Calculated properties

Compound; Symmetry; System; Functional; Remark; Principal ¹⁷O hyperfine value (smallest in size) [MHz]; Principal ¹⁷O hyperfine value (middle in size) [MHz]; Principal ¹⁷O hyperfine value (largest in size) [MHz]; Core-polarization part of the isotropic ¹⁷O hyperfine coupling [MHz]
bixbyite In2O3; Ia-3; Al on In's site next to N on O's site, charge +2, spin 1/2, on the In site with 6 O at a mean 2.19 Å, about C1 symmetry, nucleus: O with 1 N at 1.37 Å and 2 In at 2.28 to 2.36 Å, 1.37 Å from the atom with the most spin; HSE06; -; 13.8; 17.2; -95.1; 29.4
α-quartz SiO₂; P3₂21; carbon–lithium defect pair (C_Si–Liᵢ), charge 0, spin 1/2, about C1 symmetry, nucleus: O with 1 C at 1.40 Å, 1 Si at 1.66 Å and 1 Li at 1.98 Å, 1.4 Å from the atom with the most spin; HSE06; -; -6.50; -7.03; -47.6; 9.27
periclase (MgO); -; rhodium-on-magnesium substitution (Rh_Mg), charge +2, spin 1/2, about D4h symmetry, nucleus: O with 6 Mg at 2.05 to 2.13 Å, 4.68 Å from the atom with the most spin, mean of 8 alike; HSE06; -; 0.13; 0.14; -1.03; 0.23
HfZrO4; Pc; F on O's site next to Y on Zr's site, polar orthorhombic phase, Hf and Zr in alternate (001) planes, charge +1, spin 1/2, on the O site with 1 Hf and 2 Zr at a mean 2.11 Å, about C1 symmetry, nucleus: O with 2 Hf at 2.05 to 2.29 Å and 1 Zr at 2.17 Å, 2.39 Å from the atom with the most spin; HSE06; a lower, rearranged state exists; 6.95; 7.73; -119; 36.2